| compound | space group | case | method | result |
|---|---|---|---|---|
| Sr2AuO2I | R-3m | - | HSE06 | calculated smallest valence-to-conduction band gap at the same k-point 3.794 eV |
| B11 TiAu | P4/nmm | +1.5% biaxial strain in the (110) plane | r2SCAN | spectral reflectance at 589 nm 58.17 %; refractive index at a wavelength of 589 nm 3.303; extinction coefficient κ (λ = 589 nm) 3.615; refractive index at a wavelength of 193 nm 1.367; extinction coefficient κ (λ = 193 nm) 2.250 |